formula, symmetry, case, functional, calculated E_gap [eV]
In3AuAl3Ge2, P-62m, -, r2SCAN, 0.00
TiGa7, Fm-3m, on the lattice of TiAl7, HSE06, 0.00